Crystal; Symmetry; Theory; Result
Au12Pd3Mg; No. 123; DFT-r2SCAN; "interband contribution to ε_2 at 3 eV 9.1; interband contribution to ε_2 at 5 eV 5.1"
Sr2Pd4Sb3P; P-4m2; DFT-r2SCAN; "interband contribution to ε_2 at 0.5 eV 82; interband contribution to ε_2 at 0.75 eV 48; interband contribution to ε_2 at 1 eV 35; interband contribution to ε_2 at 1.25 eV 24; interband contribution to ε_2 at 1.5 eV 14; interband contribution to ε_2 at 2 eV 7.6"
GaInHf4C2; No. 187; DFT-r2SCAN; "interband contribution to ε_2 at 0.5 eV 22; interband contribution to ε_2 at 0.75 eV 22; interband contribution to ε_2 at 1 eV 21; interband contribution to ε_2 at 1.25 eV 17; interband contribution to ε_2 at 1.5 eV 17; interband contribution to ε_2 at 2 eV 19"
Zn9Cu2La; No. 141; DFT-r2SCAN; "interband contribution to ε_2 at 3 eV 13; interband contribution to ε_2 at 5 eV 6.3"
Mg2Ni2Ga; C2/c; DFT-r2SCAN; "interband contribution to ε_2 at 0.5 eV 89; interband contribution to ε_2 at 0.75 eV 66; interband contribution to ε_2 at 1 eV 33; interband contribution to ε_2 at 1.25 eV 27; interband contribution to ε_2 at 1.5 eV 28; interband contribution to ε_2 at 2 eV 17"
Al2Au4CuLa; No. 166; DFT-r2SCAN; "interband contribution to ε_2 at 3 eV 8.2; interband contribution to ε_2 at 5 eV 5.8"
TiSe; No. 62; DFT-r2SCAN; "interband contribution to ε_2 at 3 eV 8.1; interband contribution to ε_2 at 5 eV 9.0"
Ni7Zr3P4; No. 12; DFT-r2SCAN; "interband contribution to ε_2 at 0.5 eV 52; interband contribution to ε_2 at 0.75 eV 34; interband contribution to ε_2 at 1 eV 28; interband contribution to ε_2 at 1.25 eV 29; interband contribution to ε_2 at 1.5 eV 24; interband contribution to ε_2 at 2 eV 21"
Ni5GeB; No. 123; DFT-r2SCAN; "interband contribution to ε_2 at 3 eV 11; interband contribution to ε_2 at 5 eV 7.4"
BaSrMgAg; F-43m; DFT-r2SCAN; "interband contribution to ε_2 at 3 eV 6.2; interband contribution to ε_2 at 5 eV 2.5"
Cu4Ge; Imma; DFT-r2SCAN; "interband contribution to ε_2 at 3 eV 9.9; interband contribution to ε_2 at 5 eV 7.9"
PdNiV6; No. 200; DFT-r2SCAN; "interband contribution to ε_2 at 3 eV 18; interband contribution to ε_2 at 5 eV 9.4"